Calculations on SrCa3S4 (P4/mmm) (+1.5% uniaxial strain along [110]) with HSE yield a lowest optical phonon frequency at Γ (imaginary shown as negative) of 74.17 cm-1. With r2SCAN+rVV10, we obtain for LaNiGe (I41md) an average DOS within approximately ±0.2 eV of the Fermi level of 0.713 states/eV per atom. Calculations on Sr2SCl2 (P-3m1) with optB88-vdW (remark: doubtful: it relaxed to a cell whose proportions differ from the given one's by over 8%) yield a lowest optical phonon frequency at Γ (imaginary shown as negative) of 84.58 cm-1. With HSE, we obtain for Cs2KCo3Se6 (C2/m) (+2.4% biaxial strain in the (100) plane, other dimensions held) (remark: without LO-TO splitting) an ω_max(Γ) of 280 cm-1.